Computed values

At the DFT-r2SCAN level, a neutral Al vacancy (VAl) (site 4 of 4) in GaAl₄B₃N₈ in Cm (32-atom cell, from the pure elements) shows a defect formation energy of 8.65 eV.
At the DFT-HSE06 level, substitutional Cd on the Na site (CdNa) (7-fold site) in Na₂PdS₂ in Cmc2₁ (1 in 12) (remark: doubtful: it includes the strain energy of another functional's geometry) shows a substitution energy of 2.02 eV.
At the DFT-r2SCAN level, a (101)-oriented surface of MgGa₂Te₄ in I4̄2m (5.4 Å film) shows a surface energy of 0.34 J/m².
According to DFT (LDA), the (010) surface of LiAg3Ru2O6 in C2/m (8.9 Å film) (remark: doubtful: it includes the strain energy of another functional's geometry) has a surface energy of 1.71 J/m².
At the MACE-MPA-0 (machine-learned potential) level, Mg₂Ni₄C in I4₁/amd shows an energy of formation of -0.17 eV per atom.
According to DFT-PBEsol, TaNb10 in C2/m has a bulk modulus of 185 GPa.
According to PET-OMat-S (machine-learned potential), Ag₂Ga in P6̄2m has a volume of 17.3 Å³ per atom.
At the DFT-PBEsol level, La₂CoNiO₆ in R3̄ (remark: doubtful) shows a spin polarisation near the Fermi level of -56.08 %.
According to rev-vdW-DF2, substitutional Nb on the Hf site (NbHf) in Hf₂Zr₃Sb₃ in P6₃/mcm (1 in 8) has a density of states within about 0.4 eV of the Fermi level of 0.835 states/eV per atom.
At the DFT-PBEsol level, ScCoH₃ in Cmcm shows a lowest optical phonon at the zone centre (negative if imaginary) of 175.4 cm⁻¹.
At the DFT-PBEsol level, ZrNb₄Mn₅ in P4/mmm shows an elastic constant C33 of 414.7 GPa, an elastic constant C44 of 56.73 GPa, a Poisson's ratio (Hill average) of 0.328, a longitudinal speed of sound in a polycrystal of 6.236 km/s, a transverse speed of sound in a polycrystal of 3.157 km/s and an elastic Debye temperature of 435.3 K.
At the DFT-PBEsol level, the (110) surface of WRu3CoSi5 in P4mm (8.2 Å film) shows a density of states within about 0.2 eV of the Fermi level of 0.552 states/eV per atom.